An In atom (bonded to 5 O and 1 H; to 6 O without the defect; 1.99 Å from the defect) at an O vacancy holding two H (charge 0; as two H on metals; the missing O was bonded to 4 In; nearest metals In at 1.9 Å, In at 2.1 Å, In at 2.4 Å, In at 2.6 Å and In at 3.4 Å) in amorphous In-Zn oxide (In:Zn = 2:1) was studied in r²SCAN (remark: not checked against measurements; a learned potential made the glass; with the core hole its sign may differ), where its In 1s BE shift (initial state only) vs. mean In BE of the defect-free film equals -0.36 eV and its initial-state chemical shift of the In 1s XPS binding energy from the same atom's defect-free value equals 0.40 eV. Within r²SCAN, an In atom (bonded to 6 O; 3.86 Å from the defect) at an O vacancy (charge +2; the missing O was bonded to 1 In and 2 Ga; nearest metals In at 2.4 Å, Ga at 2.4 Å, Zn at 2.7 Å, Zn at 2.8 Å and Zn at 3.0 Å) in a-In–Ga–Zn–O with cation ratio In:Ga:Zn = 1:2:1 (remark: not checked against measurements; a learned potential made the glass; without the cell's charged background, about 0.2 eV higher per unit of positive charge; with the core hole its sign may differ) is found to have an In 1s BE shift (initial state only) vs. mean In BE of the defect-free film of 0.53 eV and an initial-state chemical shift of the In 1s XPS binding energy from the same atom's defect-free value of -0.16 eV.